Computed values

With r²SCAN, we obtain for Ta substituting for Nb in Cs2RbNbOF5 in I4mm (1 in 4) (remark: doubtful: a missing or small moment may come from starting with too little spin, or none) a substitution energy of 0.04 eV.

With vdW-DF3-opt2, we obtain for a Ge_Sc center in wolframite-type scandium orthotantalate (1 out of 4) (remark: doubtful: it includes the strain energy of another functional's geometry) a substitution energy of 7.09 eV.

With r2SCAN+SOC, we obtain for Zn substituting for Ga in Sc4Rh2Ga in R-3m (1 in 4) a substitution energy of 0.63 eV.

With PET-MAD-S 1.6 (machine-learned potential), we obtain for Zn substituting for As (next to 2 Hf and 4 La) in La4HfAs5 in I4 (1 in 15) a substitution energy of 3.30 eV.

Calculations on Cd substituting for Zn in Sc4Pd2NiZn in R-3m (1 in 4) with MACE-MPA-0 (machine-learned potential) yield a substitution energy of 0.34 eV.

With GGA-PBEsol, we obtain for an Al_Si center in InNaSi2O6 clinopyroxene (1 out of 8) a substitution energy of 2.55 eV.

With PET-OMat-S (machine-learned potential), we obtain for a Te_P center in titanium nickel phosphide (TiNi4P2) in No. 136 (1 out of 8) a substitution energy of 2.47 eV.

With optB88-vdW, we obtain for a Ga_Ge center in barium aluminum germanide (BaAl2Ge2) in No. 139 (1 out of 10) (remark: doubtful: it includes the strain energy of another functional's geometry) a substitution energy of 0.37 eV.